fluorite-type nickel disilicide, vanadium replacing Ni by r2SCAN (remark: not checked against measurements) => trace of the relaxation volume tensor 5.1 Å^3, local moment of the impurity atom 1.1 μ_B, difference in total spin moment between the defective and perfect supercells, M(defect) − M(perfect) 1.6 μ_B, strain derivative of the formation energy under tensile biaxial strain in the (001) plane -32 meV/%, formation energy change per unit tensile strain under [100] uniaxial stress -9 meV/%
the first transition state in the aqueous cleavage of the Si-O bond of Si(OCH3)2(CH=CH2)-OCH3 by OH⁻, 3 further explicit waters, etchant at 1 mol/L, associative path; at this point: Si-O forms by B3LYP-D4/C-PCM => distance between the central Si and the leaving O 1.660 Å, unsigned wavenumber of the imaginary mode 128 cm-1, internuclear distance of the nascent Si–O bond 2.510 Å, entering group–reaction centre–leaving group angle 76 °
amorphous In-Ga-Zn oxide (In:Ga:Zn = 1:2:1), O atom (bonded to 1 In, 1 Ga and 2 Zn; 2.63 Å from the defect) at interstitial H (charge -1; as H on metal; nearest metals Zn at 1.6 Å, In at 2.2 Å, Ga at 2.2 Å, Ga at 3.3 Å and Zn at 3.6 Å) by HSE06 on r²SCAN geometries (remark: such values missed their lab check; a learned potential made the glass; usually not the lowest form at this charge; includes a lasting rearrangement of the glass) => ¹⁷O quadrupolar coupling constant C_Q -2.89 MHz
WC (P-6m2), Si migration by the vacancy mechanism, on C's site, paired with a vacancy of C by optB86b-vdW on r²SCAN geometries (remark: not checked against measurements; activation energies built on it missed their lab check) => migration barrier within the (001) plane 3.36 eV, Em (3D), upper bound 6.44 eV, energy of the highest solute–vacancy exchange transition state above the lowest-energy solute–vacancy pair 2.27 eV